DFT results

Calculations on an O atom (bonded to 3 In; 3.63 Å from the defect) at interstitial H (charge -1; as a hydroxyl; nearest metals Ga at 2.5 Å, In at 2.7 Å, Ga at 3.1 Å, In at 3.2 Å and Ga at 3.2 Å) in amorphous In-Ga oxide (In:Ga = 1:2) with DFT-r2SCAN (remark: not checked against measurements; a learned potential made the glass; the structure isn't a minimum in HSE06; metals trap two of the electrons, and in HSE06 such forms are almost never as stable as charge +1; includes a lasting rearrangement of the glass; without the cell's charged background, about 0.2 eV higher per unit of positive charge; with the core hole its sign may differ) yield an initial-state oxygen 1s core-electron binding energy minus its mean value in the film without defects of -0.48 eV and an initial-state contribution to the O 1s binding energy shift, referenced to the same atom with no defect present of -0.67 eV.

Calculations on an O atom (bonded to 3 Ga; 3.42 Å from the defect) at interstitial H (charge +1; as a hydroxyl; nearest metals Ga at 2.4 Å, Ga at 2.4 Å, Ga at 2.8 Å, Zn at 2.9 Å and Ga at 3.0 Å) in amorphous multicomponent oxide with In, Ga and Zn cations in a mole ratio of 1:4:1 with DFT-r2SCAN (remark: not checked against measurements; a learned potential made the glass; without the cell's charged background, about 0.2 eV higher per unit of positive charge; with the core hole its sign may differ) yield an initial-state oxygen 1s core-electron binding energy minus its mean value in the film without defects of -0.61 eV and an initial-state contribution to the O 1s binding energy shift, referenced to the same atom with no defect present of -0.08 eV.

Calculations on an O atom (bonded to 2 Ga and 2 Zn; 3.35 Å from the defect) at an O vacancy with one H 2.7 Å away (charge -1; as H on metal; the missing O was bonded to 1 In and 3 Zn; the metals nearest to the vacant site are In at 1.4 Å, Zn at 2.2 Å, Zn at 2.4 Å, Zn at 3.0 Å and In at 3.2 Å) in amorphous-phase InGaZnO₄ with DFT-r2SCAN (remark: not checked against measurements; a learned potential made the glass; metals trap two of the electrons, and in HSE06 such forms are almost never as stable as charge +1; includes a lasting rearrangement of the glass; without the cell's charged background, about 0.2 eV higher per unit of positive charge; with the core hole its sign may differ) yield an initial-state oxygen 1s core-electron binding energy minus its mean value in the film without defects of -0.13 eV and an initial-state contribution to the O 1s binding energy shift, referenced to the same atom with no defect present of -0.20 eV.

Calculations on an O atom (bonded to 4 Zn; 2.89 Å from the defect) at an O vacancy (charge 0; the missing O was bonded to 1 Ga and 2 Zn; nearest metals Ga at 1.5 Å, Zn at 1.5 Å, Zn at 1.8 Å, Ga at 3.1 Å and Zn at 3.2 Å) in amorphous Ga-Zn-O with Ga:Zn = 1:5 with DFT-r2SCAN (remark: not checked against measurements; a learned potential made the glass; with the core hole its sign may differ) yield an initial-state oxygen 1s core-electron binding energy minus its mean value in the film without defects of -0.04 eV and an initial-state contribution to the O 1s binding energy shift, referenced to the same atom with no defect present of 0.07 eV.

With DFT-r2SCAN, we obtain for an O atom (bonded to 3 Ga; 3.58 Å from the defect) at an O vacancy holding one H (charge -1; as H on metal; the missing O was bonded to 3 Ga; nearest metals Ga at 1.8 Å, Ga at 1.8 Å, Ga at 2.0 Å, Ga at 3.3 Å and Ga at 3.6 Å) in amorphous In-Ga-O with In:Ga = 1:5 (remark: not checked against measurements; a learned potential made the glass; metals trap two of the electrons, and in HSE06 such forms are almost never as stable as charge +1; without the cell's charged background, about 0.2 eV higher per unit of positive charge; with the core hole its sign may differ) an initial-state oxygen 1s core-electron binding energy minus its mean value in the film without defects of 0.24 eV and an initial-state contribution to the O 1s binding energy shift, referenced to the same atom with no defect present of -0.38 eV.

With DFT-r2SCAN, we obtain for an O atom (bonded to 2 Ga and 2 Zn; to 1 Ga and 2 Zn without the defect; 3.35 Å from the defect) at interstitial H (charge +1; as a hydroxyl; nearest metals Ga at 2.4 Å, Zn at 2.4 Å, Ga at 2.7 Å, Ga at 2.7 Å and Zn at 2.9 Å) in amorphous Ga-Zn-O with Ga:Zn = 1:1 (remark: not checked against measurements; a learned potential made the glass; includes a lasting rearrangement of the glass; without the cell's charged background, about 0.2 eV higher per unit of positive charge; with the core hole its sign may differ) an initial-state oxygen 1s core-electron binding energy minus its mean value in the film without defects of 0.01 eV and an initial-state contribution to the O 1s binding energy shift, referenced to the same atom with no defect present of 0.17 eV.

With DFT-r2SCAN, we obtain for an O atom (bonded to 3 In; 3.00 Å from the defect) at an O vacancy holding one H (charge -1; as H on metal; the missing O was bonded to 2 In and 2 Ga; nearest metals Ga at 2.3 Å, In at 2.3 Å, Ga at 2.5 Å, In at 2.7 Å and Ga at 2.8 Å) in amorphous In-Ga-O with In:Ga = 1:1 (remark: not checked against measurements; a learned potential made the glass; it may ionize in a larger cell; metals trap two of the electrons, and in HSE06 such forms are almost never as stable as charge +1; without the cell's charged background, about 0.2 eV higher per unit of positive charge; with the core hole its sign may differ) an initial-state oxygen 1s core-electron binding energy minus its mean value in the film without defects of -0.30 eV and an initial-state contribution to the O 1s binding energy shift, referenced to the same atom with no defect present of -0.11 eV.

Calculations on an O atom (bonded to 3 In and 1 Zn; 2.49 Å from the defect) at an O vacancy holding two H (charge +2; as one H on metal and a hydroxyl; the missing O was bonded to 3 In; nearest metals In at 2.0 Å, In at 2.1 Å, In at 2.3 Å, Zn at 3.4 Å and In at 3.6 Å) in amorphous In-Zn-O with In:Zn = 5:1 with DFT-r2SCAN (remark: not checked against measurements; a learned potential made the glass; without the cell's charged background, about 0.2 eV higher per unit of positive charge; with the core hole its sign may differ) yield an initial-state oxygen 1s core-electron binding energy minus its mean value in the film without defects of 0.88 eV and an initial-state contribution to the O 1s binding energy shift, referenced to the same atom with no defect present of 0.60 eV.